DFT results

r2SCAN gives a Zn atom (neighbours O at 1.95, 1.95, 1.96 and 1.97 Å; H at 1.94 Å; nearest metal Ga at 3.07 Å; 1.94 Å from the defect) at interstitial H (charge 0; as H on metal; nearest metals Zn at 1.9 Å, Ga at 2.7 Å, Ga at 3.0 Å, Ga at 3.2 Å and Zn at 3.4 Å) in amorphous In-Ga-Zn-O (In:Ga:Zn = 1:2:1) (remark: a learned potential made the glass; the structure isn't a minimum in HSE06; this form is never the stable one in HSE06) a s-orbital spin population in the atom's PAW sphere of -0.009 electrons, a p contribution to the atom's net spin in its projector augmented-wave (PAW) sphere of -0.004 electrons and a d spin density integrated over the atom's PAW sphere of 0.045 electrons.

HSE06 on r²SCAN geometries predicts that an O atom (neighbours Ga at 1.78 Å (which has 4 O), Zn at 1.93 Å (4 O), In at 2.21 Å (5 O); 4.03 Å from the defect) at an O vacancy holding one H (charge 0; as H on metal; the missing O was bonded to 1 In, 1 Ga and 2 Zn; nearest metals Ga at 1.8 Å, Zn at 2.1 Å, In at 2.4 Å, Zn at 2.6 Å and Ga at 2.6 Å) in a-InGaZnO4 cooled at a rate of 270 × 10¹² K/s (remark: a learned potential made the glass; this form is never the stable one in HSE06) has a s-orbital spin population in the atom's PAW sphere of 0.003 electrons and a p contribution to the atom's net spin in its projector augmented-wave (PAW) sphere of 0.053 electrons.

HSE06 on r²SCAN geometries gives a Zn atom (neighbours O at 1.85, 1.89 and 1.91 Å; nearest metal Ga at 2.89 Å; 4.3 Å from the defect) at an O vacancy (charge +1; the missing O was bonded to 3 Ga; nearest metals Ga at 1.9 Å, Ga at 2.1 Å, Ga at 2.4 Å, Ga at 2.8 Å and Zn at 3.1 Å) in amorphous gallium-zinc oxide (2:1 Ga:Zn) (remark: a learned potential made the glass; this form is never the stable one in HSE06) a s-orbital spin population in the atom's PAW sphere of 0.004 electrons, a p contribution to the atom's net spin in its projector augmented-wave (PAW) sphere of 0.002 electrons and a d spin density integrated over the atom's PAW sphere of 0.000 electrons.

HSE06 on r²SCAN geometries gives a Ga atom (neighbours O at 1.85, 1.86, 1.91 and 1.96 Å; nearest metal Ga at 2.78 Å; 1.59 Å from the defect) at an O vacancy (charge +1; the missing O was bonded to 2 Ga and 1 Zn; nearest metals Ga at 1.6 Å, Ga at 1.7 Å, Zn at 2.2 Å, Ga at 2.9 Å and Ga at 3.2 Å) in amorphous Ga-Zn oxide (Ga:Zn = 5:1) (remark: a learned potential made the glass; this form is never the stable one in HSE06) a s-orbital spin population in the atom's PAW sphere of 0.045 electrons, a p contribution to the atom's net spin in its projector augmented-wave (PAW) sphere of 0.047 electrons and a d spin density integrated over the atom's PAW sphere of 0.014 electrons.

HSE06 on r²SCAN geometries gives an O atom (neighbours Zn at 1.84 Å (which has 3 O), Zn at 1.97 Å (4 O), Zn at 1.98 Å (5 O); 3.31 Å from the defect) at an O vacancy (charge +1; the missing O was bonded to 2 In and 2 Zn; nearest metals Zn at 2.0 Å, In at 2.1 Å, In at 2.3 Å, Zn at 2.4 Å and In at 3.2 Å) in amorphous In-Ga-Zn oxide (In:Ga:Zn = 1:1:2) (remark: a learned potential made the glass; this form is never the stable one in HSE06) a s-orbital spin population in the atom's PAW sphere of 0.003 electrons and a p contribution to the atom's net spin in its projector augmented-wave (PAW) sphere of 0.046 electrons.

LAK on r²SCAN geometries predicts that an H atom (neighbours Zn at 1.65 Å (which has 3 O), Zn at 1.73 Å (3 O); nearest O at 2.50 and 2.78 Å) at an O vacancy holding one H (charge 0; as H on metal; the missing O was bonded to 1 Ga and 3 Zn; nearest metals Zn at 1.7 Å, Zn at 2.0 Å, Ga at 2.2 Å, Zn at 2.3 Å and Ga at 3.3 Å) in amorphous Ga-Zn oxide (Ga:Zn = 1:1) (remark: a learned potential made the glass; this form is never the stable one in HSE06) has a s-orbital spin population in the atom's PAW sphere of 0.002 electrons.

r2SCAN gives an In atom (neighbours O at 2.05, 2.12, 2.15, 2.25 and 2.27 Å; nearest metal Zn at 3.01 Å; 2.6 Å from the defect) at an O vacancy (charge +1; the missing O was bonded to 3 In and 1 Zn; nearest metals In at 2.3 Å, Zn at 2.5 Å, In at 2.5 Å, In at 2.6 Å and In at 3.0 Å) in amorphous In-Ga-Zn oxide (In:Ga:Zn = 1:3:6) (remark: a learned potential made the glass; it may ionize in a larger cell; this form is never the stable one in HSE06) a s-orbital spin population in the atom's PAW sphere of 0.012 electrons, a p contribution to the atom's net spin in its projector augmented-wave (PAW) sphere of 0.004 electrons and a d spin density integrated over the atom's PAW sphere of 0.001 electrons.

r2SCAN gives a Ga atom (neighbours O at 1.81, 1.83 and 1.86 Å; nearest metal Zn at 2.82 Å; 1.77 Å from the defect) with the most spin in its sphere at an O vacancy (charge +1; the missing O was bonded to 2 Ga and 1 Zn; nearest metals Ga at 1.8 Å, Ga at 1.8 Å, Zn at 2.1 Å, Ga at 2.9 Å and Zn at 3.5 Å) in amorphous In-Ga-Zn-O (In:Ga:Zn = 1:3:2) (remark: a learned potential made the glass; this form is never the stable one in HSE06) a s-orbital spin population in the atom's PAW sphere of 0.051 electrons, a p contribution to the atom's net spin in its projector augmented-wave (PAW) sphere of 0.078 electrons and a d spin density integrated over the atom's PAW sphere of 0.009 electrons.